According to DFT (r2SCAN), slip by 1/2[1-10] on the (110) plane in GaN in F-43m, cubic has a slip vector length of 3.181 Å. According to DFT (r2SCAN), slip by 1/2[1-10] on (111) in InP in F-43m (in the glide set) has a slip vector length of 4.177 Å. According to DFT (r2SCAN), slip by 1/2[1-10] on the (111) plane in ZnSe in F-43m, cubic (cut through the narrowly spaced double layer, i.e. the glide set) has a slip vector length of 4.007 Å. According to DFT (r2SCAN), slip by 1/2[1-10] on (111) in GaAs in F-43m (in the shuffle set, under 3% compressive strain along the plane's normal, counting the work against that constant stress) has a slip vector length of 4.008 Å. According to DFT (r2SCAN), slip by 1/6[11-2] on (111) in CdTe in F-43m (in the glide set, under 2% compressive biaxial strain in the plane) has a slip vector length of 2.624 Å.